First-principles data

LDA run on perovskite CaTiO3, (111) film at 0% biaxial strain, space group Pnma, pseudocubic axes a ≤ b ≤ c (remark: the same calculation in r2SCAN+rVV10 missed its lab check; functionals disagree on whether it's polar; r2SCAN+rVV10 missed a lab check of how strain shifts anatase's soft mode) finished: soft-mode share of the ionic permittivity along a = 0.25
LDA run on perovskite SrTiO3:Zn,La (1 Zn_Ti + 2 La_Sr per 8 f.u.), most stable configuration found, fully relaxed, P1 symmetry, pseudocubic a ≤ b ≤ c (remark: the same calculation in r2SCAN+rVV10 missed its lab check; the cell is polar, so this may be a frozen ferroelectric's response; omits the quantum motion that keeps real SrTiO3 non-polar) finished: soft-mode share of the ionic permittivity along a = 0.19
LDA run on Ruddlesden-Popper phase Sr3Ti2O7, (001)-oriented film under +0.5% biaxial strain, space group I4/mmm, axes of the ideal Ruddlesden-Popper cell with a ≤ b (remark: the same calculation in r2SCAN+rVV10 missed its lab check; r2SCAN+rVV10 missed a lab check of how strain shifts anatase's soft mode) finished: soft-mode share of the ionic permittivity along a = 0.58, soft-mode share of the ionic permittivity along b = 0.58